DFT results

crystal  method  specific interfacial energy [J/m^2]
palladium monogermanide on top of InGaAs2(110)  r²SCAN  0.72
WRh3 on top of AlGaAs2(001)  r²SCAN  0.55
ScRu on top of cadmium telluride (001)  r²SCAN  -0.45
ScNiSi on top of indium arsenide (110)  r²SCAN  0.84
Lu3Si5 on top of N-terminated diamond(111)  r²SCAN  3.24
zirconium dodecaboride on top of gallium nitride (000-1)  r²SCAN  0.50
Zr2Si on AlGaN2(000-1)  r²SCAN  -1.07
dinickel silicide on top of silicon(110), with interfacial Sb  r²SCAN  1.10
strontium on top of AlGaN2(0001)  r²SCAN  0.57
yttrium monosilicide on top of silicon(001), with interfacial Mo  r²SCAN  0.87
Ir2Si on Si(001), with segregated Ag  r²SCAN  0.14
nickel monoboride on top of gallium arsenide (001)  r²SCAN  0.77